We ran HSE06 on r²SCAN geometries (VASP) on S on Ge's site at the I3 (T2) stacking fault on (0001) in Ge [P63/mmc] (charge 0, relative to its site in the bulk) (remark: not checked against measurements; a lower structure may be missing) and found that its site energy (1.2 Å from the fault's middle, in hexagonal stacking) is -0.110 eV and its site energy (2.1 Å from the fault's middle, in cubic stacking) is 0.038 eV. We ran optB88-vdW//rev-vdW-DF2 on the reaction Ni(acac)* → Ni(CH3C(O)CHC(CH2)O)* + H* on Si-terminated NiSi2(111) (acac: acetylacetonate) (remark: the same calculation in rev-vdW-DF2 missed its lab check; the barrier may be far too high, as the path may not begin at the reactant's lowest pose) and found that its activation barrier from the adsorbed reactant is 1.33 eV. We ran PBEsol + non-self-consistent spin-orbit coupling on rescaled r²SCAN geometries on a suspended (10-10)-oriented film, 1.26 nm in thickness, of WC (tungsten monocarbide) [P-6m2] (10 atomic layers thick, inequivalent surfaces, C termination on top) (remark: functionals differ widely on its moments) and found that its density of states at the Fermi level is 0.360 states/(eV atom). When the gas-phase dissociative electron attachment e⁻ + Al(tBu) → Al + tBu⁻ is calculated with B2GP-PLYP-D3(BJ)//ωB97X-D3(BJ) (remark: not checked against measurements), the thermochemical threshold energy at 0 K is 2.58 eV. When antipolar Pbca-Hf<sub>0.5</sub>Zr<sub>0.5</sub>O<sub>2</sub> with 3.12% of the host cations replaced by gadolinium and 3.12% by tantalum (stress-free, Hf<sub>15</sub>Zr<sub>15</sub>GdTaO<sub>64</sub> SQS supercell, one configuration) is calculated with r²SCAN (remark: not checked against measurements), the energy relative to the polar Pca21 phase is -13.1 meV per formula unit. We ran B2GP-PLYP-D3(BJ)//ωB97X-D3(BJ) on the gas-phase dissociation Si(iPr)F2 → SiF2 + iPr (remark: not checked against measurements) and found that its bond dissociation energy at 0 K is 1.49 eV. We ran PBEsol on HSE06 geometries on Pt on Si's site next to interstitial H in diamond cubic Si [Fd-3m] (charge 0, spin 1/2, about Cs symmetry, nucleus: Si with 4 Si at 2.33 to 2.36 Å, 3.91 Å from the atom with the most spin, mean of 2 alike) and found that its net spin on the atom (in its Voronoi cell) is 0.035 electrons. We ran r²SCAN with semicore states on an O atom (bonded to 1 In, 1 Ga and 2 Zn at 1.86 to 2.29 Å) in a-InGaZnO<sub>4</sub> cooled at a rate of 270 × 10¹² K/s (pristine, quenched model 6) (remark: such values missed their lab check; a learned potential made the glass) and found that its quadrupole coupling C_Q of ¹⁷O is -3.22 MHz. When NHNH adsorbed on Rh(111) precovered with 11.9 F per nm² (1.01 nm² cell) is calculated with rev-vdW-DF2 (remark: this method missed its lab check on clean surfaces), the adsorption energy (negative if bound) is -2.45 eV and the change in adsorption energy from the clean surface (positive if weaker) is -0.44 eV. When a Ga atom (bonded to 4 O; 2.47 Å from the defect) at interstitial H (charge -1; as a hydroxyl; nearest metals Zn at 2.4 Å, Ga at 2.5 Å, Zn at 2.5 Å, Zn at 2.5 Å and Ga at 3.0 Å) in amorphous gallium zinc oxide with an atomic Ga:Zn ratio of 1:2 is calculated with r²SCAN (remark: not checked against measurements; a learned potential made the glass; metals trap two of the electrons, and in HSE06 such forms are almost never as stable as charge +1; without the cell's charged background, about 0.2 eV higher per unit of positive charge; with the core hole its sign may differ), the initial-state Ga 1s binding-energy shift (relative to its element's mean in the defect-free film) is -0.05 eV and the initial-state Ga 1s binding-energy shift (relative to the same atom without the defect) is 0.11 eV. We ran rev-vdW-DF2 on Ni_6 on graphene (most stable structure located, not reacted with the substrate) (remark: the same calculation in r2SCAN+rVV10 missed its lab check; the program warned about an electronic state) and found that its binding energy per atom against free atoms (positive if bound) is 2.85 eV. When an O atom (bonded to 4 In at 2.08 to 2.46 Å) in amorphous InGaZnO_x (In/Ga/Zn molar ratio 2/1/2) (pristine, quenched model 1) is calculated with r²SCAN (remark: such values missed their lab check; a learned potential made the glass), the quadrupole coupling C_Q of ¹⁷O is -3.32 MHz and the field-gradient asymmetry η is 0.88. When the aqueous cleavage of the B-O bond of [B(OH)3-OH]⁻ by HF (3 further explicit waters, etchant at 1 mol/L, dissociative path) is calculated with ωB97M-V/C-PCM//B3LYP-D4 (remark: this method missed its lab check), the Gibbs energy of the reactant complex relative to the separated reactants (25 °C) is -11.2 kJ/mol, the Gibbs energy of the first transition state relative to the separated reactants (B-O breaks, 25 °C) is -9.5 kJ/mol, the Gibbs energy of the intermediate relative to the separated reactants (with the bond broken and nothing in its place, 25 °C) is -45.8 kJ/mol, the Gibbs energy of the second transition state relative to the separated reactants (B-F forms, 25 °C) is -14.7 kJ/mol and the Gibbs energy of the product complex relative to the separated reactants (25 °C) is -45.5 kJ/mol. We ran ωB97M-V//ωB97X-D3(BJ) on gaseous Mo(NtBu)2(NMe2)2 (name: bis(tert-butylimido)bis(dimethylamido)molybdenum) and found that its N 2p share of the orbital emptied by vertical ionization is 81 %, its H 1s share of the orbital emptied by vertical ionization is 15 % and its root-mean-square radius of the orbital emptied by vertical ionization is 2.4 Å. When the reaction N-H* + RuO4 → N-RuO3(OH)* on α-cristobalite SiO2(101) with 4.9 NH2 per nm² (1.63 nm² cell, gas at 10 Pa) is calculated with transition-state theory on HSE06-D3(BJ)//r²SCAN+rVV10 (remark: r2SCAN+rVV10 missed its lab check on sticking probabilities; its electronic state is in doubt; the slab has a lower form; the surface is metastable, as it has a lower form), the Arrhenius activation energy of the reaction from the adsorbed state (250 °C) is 1.37 eV, the log10 of the rate constant of the reaction from the adsorbed state in s⁻¹ (250 °C) is -0.8, the log10 of the reverse rate constant in s⁻¹ (250 °C) is 8.2 and the log10 of the forward rate per site in s⁻¹, ignoring the reverse reaction (250 °C) is -8.9. When the gas-phase dissociation ZnMe(O2CH) → Zn(O2CH) + CH3 is calculated with B2GP-PLYP-D3(BJ)//ωB97X-D3(BJ) (remark: not checked against measurements), the bond dissociation energy at 0 K is 3.06 eV. When the reaction SiH2Cl2(g) → SiH2Cl* + Cl* (dissociative adsorption) at the two atoms of one dimer (bare Si and bare Si) on otherwise hydrogen-covered Si<sub>0.5</sub>Ge<sub>0.5</sub>(001)-(2×1) surface (periodic surface cell, 2.46 nm²) is calculated with transition-state theory on ωB97M-V//r²SCAN+rVV10 (remark: r2SCAN+rVV10 missed its lab check on barriers; one random arrangement of the alloy), the log10 of the rate of crossing the barrier in s⁻¹ (from the gas at 1 Torr, per free site, 400 °C) is 3.5, the log10 of the rate of crossing the barrier in s⁻¹ (from the gas at 1 Torr, per free site, 600 °C) is 3.1, the log10 of the rate of crossing the barrier in s⁻¹ (from the gas at 1 Torr, per free site, 800 °C) is 2.8, the log10 of the rate of crossing the barrier in s⁻¹ (from the gas at 1 Torr, per free site, 1000 °C) is 2.7, the log10 of the rate constant of crossing the barrier in s⁻¹ (from the adsorbed state, 400 °C) is 10.8 and the log10 of the rate constant of crossing the barrier in s⁻¹ (from the adsorbed state, 600 °C) is 11.0. We ran HSE06 ΔSCF on r²SCAN geometries on an O atom (neighbours Zn at 1.94 Å (which has 4 O), In at 2.07 Å (5 O), In at 2.19 Å (6 O), Ga at 2.32 Å (5 O)) in amorphous InGaZnO_x (In/Ga/Zn molar ratio 2/1/1) (pristine, quenched model 1) (remark: not checked against measurements; a learned potential made the glass) and found that its core-level O 1s binding-energy shift (relative to its element's mean in the defect-free film) is -0.36 eV. We ran HSE on near-interface oxygen vacancy in a-Al<sub>2</sub>O<sub>3</sub>/a-In<sub>3</sub>GaZn<sub>2</sub>O<sub>8</sub> (z = 0.4 Å into amorphous In<sub>3</sub>GaZn<sub>2</sub>O<sub>8</sub>, with z = 0 at interface 1) (remark: one site in one model; a metastable level; the glass itself may hold the carrier; this method missed its lab check) and found that its transition level above valence band of amorphous In3GaZn2O8 (+1/0) is 2.04 eV. We ran PBE0-D3(BJ) on gaseous SnF4(C2H4) and found that its dipole moment is 4.24 D, its HOMO energy is -9.58 eV, its computed HOMO-LUMO gap is 6.75 eV, its zero-point energy is 161.4 kJ/mol, its standard entropy at 298 K is 422 J/(mol K) and its harmonic wavenumber of the strongest infrared band is 660 cm-1. We ran HSE06 on r²SCAN geometries on an In atom (bonded to 5 O at 2.09 to 2.24 Å) in amorphous InGaZnO_x (In/Ga/Zn molar ratio 3/1/1) (pristine, quenched model 2) (remark: such values missed their lab check, which had only other elements; a learned potential made the glass) and found that its quadrupole coupling C_Q of ¹¹⁵In is 281 MHz. When GaN (wurtzite), In content 8.33% of cation sites ((0001) film, -2% epitaxial strain, one Ga<sub>44</sub>In<sub>4</sub>N<sub>48</sub> SQS supercell) is calculated with GGA-PBEsol (remark: the same calculation in r2SCAN+rVV10 missed its lab check), the optical permittivity perpendicular to c is 5.88 and the optical permittivity along c is 6.24. When a shorted capacitor of polar (Pca21) Hf0.5Zr0.5O2 (001) between W(111) electrodes (8 cation planes thick, ordered alloy, bcc W strained to fit the film, abrupt single-domain model, polarization counted from cubic fluorite) is calculated with r²SCAN+rVV10 (remark: not checked against measurements; the electrode is strained by up to 6.7%), the out-of-plane polarization in the film's middle as a share of the bulk's is 115 %. When the silyl-transfer reaction WOF<sub>4</sub> + SiH<sub>4</sub> → WO(SiH<sub>3</sub>)F<sub>3</sub> + HF in the gas phase is calculated with ωB97X-D3(BJ), the W-F distance (reacting bond in the first reactant) is 1.85 Å, the W-F Mayer bond order (reacting bond in the first reactant) is 1.02, the Hirshfeld charge on the W in the first reactant is 1.01 e, the H-Si distance (reacting bond in the second reactant) is 1.48 Å and the H-Si Mayer bond order (reacting bond in the second reactant) is 0.96.